crystal & system & theory & remark & relative formation energy ΔEf (stoichiometric interface as zero, O2 reservoir at 0 K, uncorrected) [eV per O added] \\
\hline
MFM capacitor at V = 0 (film: Pca21 Hf0.5Zr0.5O2 (001), both electrodes: TiN (111) with Ti termination) & film: 8 cation layers of ordered alloy, electrodes: rock-salt TiN strained to film, model: abrupt and single-domain, P reference: cubic fluorite, top interface: 1/6 O added per outermost cation, P direction: toward top & LDA on r2SCAN+rVV10 geometries & not checked against measurements; the reference film became distorted at an interface; includes any change in the interface's reconstruction & -5.50 \\